Calculations on rhombohedral MoB2(10-14) on a tetragonal YSi2(101) substrate, coincidence cell 2 with r2SCAN+rVV10 yield a work of separation of 2.63 J/m2, a shortest interatomic distance across the interface of 2.03 Å and a contact potential difference (CPD) of 1.30 eV.

With r2SCAN+rVV10 with HSE06 band edges, we obtain for Cc Cu2GeS3(010) on P-43m Cu3NbS4(110) a ΔEv (Cu2GeS3 relative to Cu3NbS4) of 0.349 eV and a ΔEc (Cu2GeS3 relative to Cu3NbS4) of -1.00 eV.